First-principles data

Lithium at an interstitial site in HfZrO4 [Cmmm, no. 65] was studied in r2SCAN, where its nearest-neighbour Li–O distance, charge state 0 equals 1.87 Å.

Lithium replacing titanium in tetragonal PbTiO3 [P4mm, no. 99] was studied in DD-RSH-CAM, where its nearest-neighbour Li–O distance, charge state -1 equals 1.93 Å, its off-center displacement of Li (charge state -1) equals 0.37 Å, its nearest-neighbour Li–O distance, charge state -2 equals 1.97 Å, its off-center displacement of Li (charge state -2) equals 0.08 Å, its nearest-neighbour Li–O distance, charge state -3 equals 1.94 Å and its off-center displacement of Li (charge state -3) equals 0.23 Å.